Formula & Case & Theory & In solution energy E$_{sol}$ [eV] & In dissolution enthalpy under solute-saturated conditions [eV] & ΔV per In atom [Å^3] & Binding energy E$_{b}$ of the In–vacancy pair [eV] \\
\hline
Ti3P-type Ta$_{3}$Si & isolated In solute atom & r2SCAN meta-GGA & 1.34 & 1.36 & 9.3 & 0.16 \\